Computed values

XeF2 adsorbed on bare rutile SnO2(110) (coverage 0.78 per nm², intact) was studied in r2SCAN+rVV10 (remark: at best metastable, as a reacted form is lower in r2SCAN+rVV10), where its shortest bond length between an F atom of the adsorbate and an Sn atom of the surface equals 2.14 Å and its largest change in Xe-F bond length on adsorption equals 0.153 Å.